r²SCAN predicts that an O atom (bonded to 1 In, 1 Ga and 1 Zn; 3.24 Å from the defect) at an O vacancy (charge +2; the missing O was bonded to 1 In, 2 Ga and 1 Zn; nearest metals In at 2.2 Å, Zn at 2.4 Å, Ga at 2.5 Å, Ga at 2.8 Å and In at 3.1 Å) in amorphous InGaZnO<sub>4</sub> generated with a cooling rate of 3 K/ps (remark: such values missed their lab check; a learned potential made the glass) has a ¹⁷O quadrupolar coupling constant C_Q of 5.60 MHz and an asymmetry parameter of the nuclear quadrupole interaction of 0.46.